{"compound": "tetragonal Ti2IrRhNi2Al2", "space_group": "P-4m2, no. 115", "system": "neutral V_Al defect, supercell size: 32 atoms, reference: pure elements", "method": "r2SCAN", "defect formation enthalpy ΔH_f [eV]": 3.02}
{"compound": "orthorhombic Sc3Ir2Cu", "space_group": "Cmmm, no. 65", "system": "neutral V_Ir defect, supercell size: 24 atoms, reference: pure elements", "method": "r²SCAN+SOC", "remark": "doubtful: it includes the strain energy of another functional's geometry", "defect formation enthalpy ΔH_f [eV]": 2.23}
{"compound": "rhombohedral MgSc3Fe8", "space_group": "R3m, no. 160", "system": "neutral V_Fe defect (site 2 of 4), supercell size: 36 atoms, reference: pure elements", "method": "r2SCAN", "remark": "doubtful: it includes the strain energy of another functional's geometry", "defect formation enthalpy ΔH_f [eV]": 2.30}
{"compound": "orthorhombic SrCu2Al3", "space_group": "Cmcm, no. 63", "system": "neutral B_i defect, supercell size: 24 atoms, reference: pure elements", "method": "r²SCAN+D3(BJ)-ATM+SOC", "remark": "doubtful: it includes the strain energy of another functional's geometry", "defect formation enthalpy ΔH_f [eV]": 1.44}
{"compound": "monoclinic Zn6SeTe5", "space_group": "Cm, no. 8", "system": "neutral Se_Te defect (site 4 of 5), supercell size: 36 atoms, reference: pure elements", "method": "HSE06", "remark": "doubtful: it includes the strain energy of another functional's geometry", "defect formation enthalpy ΔH_f [eV]": -0.44}
{"compound": "Mg2Pt6B", "space_group": "P4/mmm", "system": "neutral Mg vacancy, 36-atom cell, from the pure elements", "method": "SevenNet-0 (machine-learned potential)", "defect formation enthalpy ΔH_f [eV]": 2.94}
{"compound": "triclinic Y6GeP2Se3", "space_group": "P-1, no. 2", "system": "neutral V_Se defect (site 1 of 2), supercell size: 36 atoms, reference: pure elements", "method": "HSE06", "remark": "doubtful: it includes the strain energy of another functional's geometry", "defect formation enthalpy ΔH_f [eV]": 4.56}
{"compound": "trigonal Mg2Zn4S5Te", "space_group": "P3, no. 143", "system": "neutral Zn_Mg defect (4-fold site), supercell size: 36 atoms, reference: pure elements", "method": "N12", "remark": "doubtful: it includes the strain energy of another functional's geometry", "defect formation enthalpy ΔH_f [eV]": 1.07}
{"compound": "monoclinic In8P3AsSb4", "space_group": "Pm, no. 6", "system": "neutral As_Sb defect (site 1 of 4), supercell size: 32 atoms, reference: pure elements", "method": "LDA", "remark": "doubtful: it includes the strain energy of another functional's geometry", "defect formation enthalpy ΔH_f [eV]": -0.11}
{"compound": "trigonal LaAuAs", "space_group": "P3m1, no. 156", "system": "neutral C_i defect, supercell size: 27 atoms, reference: pure elements", "method": "r²SCAN+SOC", "remark": "doubtful: it includes the strain energy of another functional's geometry", "defect formation enthalpy ΔH_f [eV]": 2.24}
{"compound": "Na3PoF", "space_group": "Pm-3m", "system": "neutral Na vacancy, 40-atom cell, from the pure elements", "method": "r²SCAN+D4", "defect formation enthalpy ΔH_f [eV]": 2.39}
{"compound": "Sc4IrPt2Zn", "space_group": "R-3m", "system": "neutral Sc vacancy (8-fold site), 32-atom cell, from the pure elements", "method": "r2SCAN", "defect formation enthalpy ΔH_f [eV]": 1.75}
{"compound": "rhombohedral AgF2H", "space_group": "R-3m, no. 166", "system": "neutral V_Ag defect, supercell size: 32 atoms, reference: pure elements", "method": "LDA", "remark": "doubtful: it includes the strain energy of another functional's geometry", "defect formation enthalpy ΔH_f [eV]": 0.20}
{"compound": "rhombohedral Ba4Ag2Ga", "space_group": "R-3m, no. 166", "system": "neutral V_Ba defect (5-fold site), supercell size: 28 atoms, reference: pure elements", "method": "SevenNet-l3i5 (machine-learned potential)", "defect formation enthalpy ΔH_f [eV]": 1.02}
{"compound": "InGa3Se4", "system": "neutral V_Ga defect (site 1 of 3) in a sheet, supercell size: 32 atoms, reference: pure elements", "method": "r²SCAN+rVV10", "remark": "doubtful: it includes the strain energy of another functional's geometry", "defect formation enthalpy ΔH_f [eV]": 2.10}
{"compound": "rhombohedral SrCeN2", "space_group": "R-3m, no. 166", "system": "neutral V_Sr defect, supercell size: 28 atoms, reference: pure elements", "method": "PBEsol", "defect formation enthalpy ΔH_f [eV]": 4.53}